Sc4AsTe4(010) surface in C2/m, 8.0 Å film | TM | vacuum work function: 4.0 eV
Ba2PtAuAl4 in Amm2, (010) surface, 4.3 Å film | DFT-r2SCAN | vacuum work function: 2.0 eV
Ti6CO2(001) surface in Pnnm, 13.3 Å film | DFT-PBEsol | vacuum work function: 3.2 eV
PtCuAl4(001) surface in C2/m, 21.1 Å film | SG4 | vacuum work function: 4.4 eV